BaSr4Ca8 [C2/m, monoclinic], (1 0 0)-oriented surface, 12.6 Å thin film / HSE06 / work function: 2.7 eV
LaZn4 [Cmcm, orthorhombic], (1 1 0)-oriented surface, 5.3 Å thin film / HISS / work function: 3.5 eV
RuIr4Co3 [P4/mmm, tetragonal], (1 1 0)-oriented surface, 3.7 Å thin film / r2SCAN+SOC / work function: 5.1 eV
1T-TaTe2 [P-3m1], sheet, 1 layer / r2SCAN+D3(BJ) / work function: 4.5 eV
MoIr2 [Pnma, orthorhombic], (1 0 0)-oriented surface, 7.1 Å thin film / r2SCAN / work function: 5.0 eV
MgScZrIr [F-43m], (110) surface, 4.7 Å film / r2SCAN+D3(BJ)-ATM / work function: 3.8 eV
Sc3GeS2 [Immm, orthorhombic], (0 0 1)-oriented surface, 16.7 Å thin film / PBEsol / work function: 2.8 eV
ScAuAgGa [F-43m], (110) surface, 4.6 Å film / TM / work function: 4.1 eV